First-principles data

Compound  Symmetry  lab value  Theory  Remark  Result
FeVLiSi  F-43m  -  PBE  -  magnetic moment 0.0 μB per atom
FeMn2Ge  I4/mmm  -  r²SCAN  -  formation energy -0.1 eV per atom
copper(II) fluoride  Pbca  CuF2 (P21/c): formation enthalpy = -539 kJ/mol, or -1.86 eV/atom (298 K)  r2SCAN+D4  -  formation energy -1.8 eV per atom
Mn2SiO4  Cmcm  Mn2SiO4 (tephroite, Pnma): density = 4.154 g/cm³ (298 K)  r²SCAN  -  density 3.50 g/cm³; cohesive energy 5.61 eV/atom
Eu5Nb4O20As  C2/c  -  r²SCAN  -  density 6.62 g/cm³; energy above competing phases 7 meV/atom; cohesive energy 6.19 eV/atom
Tl2Ti2BrCl5  C2  -  r2SCAN+U+rVV10  -  volume 26 Å³ per atom
SmOCl  P4/nmm  -  PBE  4f moments left out  magnetic moment 0.0 μB per atom
LaEuFe2O6  Pmn21  -  r2SCAN+U  -  magnetic moment 0.6 μB per atom